Simulation summary

DFT-r2SCAN gives Br3NaSr (R-3, rhombohedral) an E_f of -2.15 eV per atom.